First-principles data

crystal & symmetry & system & theory & remark & result \\
\hline
HfO4Si & I41/amd & aluminum dopant on a silicon site complexed with a nitrogen dopant on an oxygen site, charge +3, spin 1/2, about C1 symmetry, nucleus: N with 1 O at 1.16 Å, part of the defect and with the most spin & PBEsol on HSE06 geometries & - & isotropic part of the nitrogen-14 hyperfine tensor 10.5 MHz; nitrogen-14 anisotropic hyperfine parameter (A∥ − a)/2 38.2 MHz; e²Qq/h (¹⁴N) 6.41 MHz; net unpaired spin inside the atomic Voronoi polyhedron 0.667 electrons \\
wurtzite GaN & P63mc & lithium dopant on a gallium site complexed with a tin dopant on a gallium site, charge 0, spin 1/2, about C1 symmetry, nucleus: N with 4 Ga at 1.95 Å, 2.99 Å from the atom with the most spin & PBEsol on HSE06 geometries & - & isotropic part of the nitrogen-14 hyperfine tensor 2.72 MHz; nitrogen-14 anisotropic hyperfine parameter (A∥ − a)/2 2.94 MHz; e²Qq/h (¹⁴N) 0.21 MHz; net unpaired spin inside the atomic Voronoi polyhedron 0.055 electrons \\
sinoite (N2OSi2) & - & phosphorus dopant on a silicon site complexed with a phosphorus dopant on a silicon site, charge -1, spin 1/2, about C1 symmetry, nucleus: N with 2 Si at 1.71 to 1.74 Å and 1 P at 1.73 Å, 1.73 Å from the atom with the most spin & DD-PBE0 on HSE06 geometries & this charge is never the stable one & isotropic part of the nitrogen-14 hyperfine tensor 2.15 MHz; nitrogen-14 anisotropic hyperfine parameter (A∥ − a)/2 3.16 MHz; e²Qq/h (¹⁴N) -2.62 MHz; net unpaired spin inside the atomic Voronoi polyhedron 0.069 electrons \\
hexagonal BN & - & beryllium dopant on a boron site complexed with a boron monovacancy, at the measured lattice, charge -1, spin 1/2, about C1 symmetry, nucleus: N with 3 B at 1.43 to 1.44 Å, 2.39 Å from the atom with the most spin & r²SCAN on HSE06 geometries & in a test radical the isotropic part was over 25% off the all-electron value & isotropic part of the nitrogen-14 hyperfine tensor 13.6 MHz; nitrogen-14 anisotropic hyperfine parameter (A∥ − a)/2 2.81 MHz \\
beta-N4Si3 & P63/m & silver at an interstitial site, charge 0, spin 1/2, about C3h symmetry, nucleus: N with 3 Si at 1.74 to 1.75 Å, 2.86 Å from the atom with the most spin, mean of 6 alike & DD-PBE0 on HSE06 geometries & - & isotropic part of the nitrogen-14 hyperfine tensor 8.32 MHz; nitrogen-14 anisotropic hyperfine parameter (A∥ − a)/2 1.23 MHz; e²Qq/h (¹⁴N) -2.32 MHz; net unpaired spin inside the atomic Voronoi polyhedron 0.034 electrons \\
w-AlN & - & calcium dopant on an aluminum site complexed with a zirconium dopant on an aluminum site, charge +1, spin 1/2, about C1 symmetry, nucleus: N with 3 Al at 1.90 to 1.94 Å and 1 Ca at 2.19 Å, with the most spin & HSE06 & - & isotropic part of the nitrogen-14 hyperfine tensor 24.7 MHz; nitrogen-14 anisotropic hyperfine parameter (A∥ − a)/2 35.7 MHz; e²Qq/h (¹⁴N) 4.99 MHz; quadrupolar asymmetry parameter ηQ 0.02; net unpaired spin inside the atomic Voronoi polyhedron 0.748 electrons; l = 0 projected spin population in the atom's PAW sphere 0.018 electrons \\
monoclinic HfO2 & P21/c & N on O's site next to Sc on Hf's site, charge -1, spin 1/2, on the O site with 4 Hf at a mean 2.20 Å, about C1 symmetry, nucleus: N with 3 Hf at 2.13 to 2.19 Å and 1 Sc at 2.53 Å, part of the defect and with the most spin & DD-PBE0 on HSE06 geometries & this charge is never the stable one & isotropic part of the nitrogen-14 hyperfine tensor 15.4 MHz; nitrogen-14 anisotropic hyperfine parameter (A∥ − a)/2 35.6 MHz; e²Qq/h (¹⁴N) 6.22 MHz; net unpaired spin inside the atomic Voronoi polyhedron 0.796 electrons \\
rutile O2Sn & P42/mnm & nitrogen dopant on an oxygen site complexed with a nitrogen dopant on an oxygen site, charge +2, spin 1, about C1 symmetry, nucleus: N with 1 N at 1.28 Å and 3 Sn at 2.24 to 2.41 Å, part of the defect, 1.28 Å from the atom with the most spin & PBEsol on HSE06 geometries & - & isotropic part of the nitrogen-14 hyperfine tensor 5.93 MHz; nitrogen-14 anisotropic hyperfine parameter (A∥ − a)/2 10.2 MHz; e²Qq/h (¹⁴N) 1.04 MHz; net unpaired spin inside the atomic Voronoi polyhedron 0.697 electrons \\
4H-CSi & P63mc & titanium dopant on a silicon site complexed with nitrogen at an interstitial site, 4H polytype, charge 0, spin 1/2, on the quasi-cubic site of Si, about Cs symmetry, nucleus: N with 1 C at 1.34 Å, 1 Si at 1.67 Å and 1 Ti at 1.92 Å, part of the defect and with the most spin & PBEsol on HSE06 geometries & - & isotropic part of the nitrogen-14 hyperfine tensor 10.3 MHz; nitrogen-14 anisotropic hyperfine parameter (A∥ − a)/2 20.8 MHz; net unpaired spin inside the atomic Voronoi polyhedron 0.387 electrons \\
monoclinic ZrO2 & P21/c & N on O's site next to Ta on Zr's site, charge +1, spin 1/2, on the O site with 3 Zr at a mean 2.09 Å, about C1 symmetry, nucleus: N with 1 Ta at 2.03 Å and 2 Zr at 2.18 to 2.25 Å, part of the defect and with the most spin & PBEsol on HSE06 geometries & this charge is never the stable one & isotropic part of the nitrogen-14 hyperfine tensor 14.2 MHz; nitrogen-14 anisotropic hyperfine parameter (A∥ − a)/2 31.8 MHz; e²Qq/h (¹⁴N) 5.71 MHz; net unpaired spin inside the atomic Voronoi polyhedron 0.740 electrons \\
hexagonal La2O3 & P-3m1 & N on O's site next to N on O's site, charge +1, spin 1/2, on the O site with 6 La at a mean 2.73 Å and the O site with 4 La at a mean 2.39 Å, about Cs symmetry, nucleus: N with 1 N at 1.36 Å and 6 La at 2.65 to 2.94 Å, part of the defect and with the most spin & DD-PBE0 on HSE06 geometries & this charge is never the stable one & isotropic part of the nitrogen-14 hyperfine tensor 13.4 MHz; nitrogen-14 anisotropic hyperfine parameter (A∥ − a)/2 22.1 MHz; e²Qq/h (¹⁴N) -3.21 MHz; net unpaired spin inside the atomic Voronoi polyhedron 0.465 electrons \\
rutile GeO2 & P42/mnm & Al on Ge's site next to N on O's site, charge +1, spin 1/2, about C1 symmetry, nucleus: N with 1 O at 1.42 Å, 1 Al at 1.89 Å and 1 Ge at 1.94 Å, part of the defect and with the most spin & PBEsol on HSE06 geometries & this charge is never the stable one & isotropic part of the nitrogen-14 hyperfine tensor 24.5 MHz; nitrogen-14 anisotropic hyperfine parameter (A∥ − a)/2 36.7 MHz; e²Qq/h (¹⁴N) -5.78 MHz; net unpaired spin inside the atomic Voronoi polyhedron 0.689 electrons \\